Simulation summary

With r2SCAN+rVV10//rev-vdW-DF2, we obtain for (CH3)3CNH2 adsorbed on Ru(0001) with a precoverage of 4.9 C2H5 nm⁻² (surface cell area 1.02 nm²) (remark: the same calculation in rev-vdW-DF2 missed its lab check on clean surfaces; the layer rearranges into a higher form than its reference, and a lower one may exist; the layer has a lower arrangement that the search missed; the search may have missed a lower arrangement of the layer) an adsorbate binding energy (negative = attractive) of -0.70 eV and a coverage-induced change in adsorption energy from the clean surface (positive if weaker) of 0.95 eV.